Calculated properties

According to DFT (PBEsol), the band of the antisymmetric C-H stretch of CH2 bonded to two C (mixed with the antisymmetric C-H stretch of CH2 bonded to C and Si; antisymmetric C-H stretch of CH3 bonded to C; one mode per cell) at the reacting site after the step O-H* + O-Si(nPr)Cl2* → (O)2Si(nPr)Cl* + HCl (earlier: Si(nPr)Cl3 binds at O-H and loses Cl as HCl) on amorphous SiO2 with 4.1 OH/nm² (1.5 nm² supercell) (remark: such values missed their lab check in r2SCAN+rVV10; one small patch, and a learned potential made the glass; the product may have lower forms) has a ν̃_harm of 2995 cm⁻¹.